Calculated properties

In2Al3P5 (I-4m2) / GFN1-xTB (tight binding) / lowest zone-center optical phonon frequency (negative if imaginary): 51.73 1/cm